First-principles data

compound	symmetry	method	calculated E$_g$^dir [eV]	experimental value
1T-SnSe2	P-3m1	rev-vdW-DF2	0.645	smallest direct gap = 1.97 eV (CdI2 type, single crystal, 77 K, allowed direct transitions, optical absorption edge)